First-principles data

With DFT (r2SCAN), we obtain for Sc4As3S (space group Cmmm, no. 65) a product of λ and the phonons' mean square energy in r2SCAN, with any correction for spin-orbit coupling of 134 meV² and a logarithmic mean energy of the phonons that couple in r2SCAN, with any correction for spin-orbit coupling of 25.0 meV. With DFT (r2SCAN), we obtain for Y3GaN (space group Pm-3m, no. 221) a product of λ and the phonons' mean square energy in r2SCAN, with any correction for spin-orbit coupling of 174 meV² and a logarithmic mean energy of the phonons that couple in r2SCAN, with any correction for spin-orbit coupling of 19.2 meV. Calculations on Mn5Si3-type Zr5Si3 (space group P6_3/mcm, no. 193) with DFT (r2SCAN) yield a product of λ and the phonons' mean square energy in r2SCAN, with any correction for spin-orbit coupling of 137 meV² and a logarithmic mean energy of the phonons that couple in r2SCAN, with any correction for spin-orbit coupling of 20.1 meV. Calculations on La4Sn5Ge2 (space group P2/m) with Eliashberg theory (on r2SCAN's linear response, with PBEsol's spin-orbit correction) yield a product of λ and the phonons' mean square energy in r2SCAN, with any correction for spin-orbit coupling of 63 meV² and a logarithmic mean energy of the phonons that couple in r2SCAN, with any correction for spin-orbit coupling of 10.0 meV.